the gas-phase insertion reaction of SiH<sub>2</sub> with WF<sub>6</sub> giving W(SiH<sub>2</sub>F)F<sub>5</sub> was studied in CCSD(T)//ωB97X-D3(BJ) (remark: the same calculation in ωB97M-V missed its lab check on activation energies; its basis overbinds saddles with such heavy atoms, so the barrier is probably too low), where its 298 K activation enthalpy for the singlet channel measured from the separated-reactant asymptote equals 18.3 kJ mol⁻¹. the gas-phase reaction GeH3(OSiMe3) → GeH2 + SiMe3(OH) was studied in PBE0-D3(BJ) (remark: not checked against measurements), where its enthalpy of activation at 298 K (one step) equals 233.1 kJ mol⁻¹ and its entropy of activation at 298 K and 1 bar (one step) equals -7 J/(mol K). Within r2SCAN-D4//PBE0-D3(BJ), the gas-phase reaction SiH2(NEt2)2 + NH3 → SiH(NH2)(NEt2)2 + H2 (remark: not checked against measurements; the barrier from the reactants' complex may be much higher) is found to have a one-step enthalpic barrier at 298 K, measured from the isolated reactants of 122.6 kJ mol⁻¹. Within r2SCAN-D4//PBE0-D3(BJ), the gas-phase reaction GaMe2(NHiPr) → GaHMe2 + HN=CMe2 (remark: not checked against measurements; the saddle lies below the separated products) is found to have an enthalpy of activation at 298 K (one step) of 120.9 kJ mol⁻¹. the gas-phase reaction As(NMe2)3 + HF → AsF(NMe2)2 + HNMe2 was studied in r2SCAN-D4//PBE0-D3(BJ) (remark: not checked against measurements; the reactants first form a complex; the barrier from the reactants' complex may be much higher), where its one-step enthalpic barrier at 298 K, measured from the isolated reactants equals -13.5 kJ mol⁻¹. the gas-phase reaction SiH3(nBu) → SiH4 + C4H8 (C4H8: 1-butene) was studied in ωB97M(2)//PBE0-D3(BJ) (remark: not checked against measurements), where its enthalpy of activation at 298 K (one step) equals 318.0 kJ mol⁻¹. the gas-phase reaction InH2(OiPr) → InH3 + Me2CO was studied in PBE0-D3(BJ) (remark: not checked against measurements), where its enthalpy of activation at 298 K (one step) equals 89.8 kJ mol⁻¹ and its entropy of activation at 298 K and 1 bar (one step) equals -13 J/(mol K). Within ωB97M(2)//PBE0-D3(BJ), the gas-phase reaction HfCp2Me2 + H2O → HfCp2Me(OH) + CH4 (remark: not checked against measurements; the barrier from the reactants' complex may be much higher) is found to have a one-step enthalpic barrier at 298 K, measured from the isolated reactants of 37.1 kJ mol⁻¹.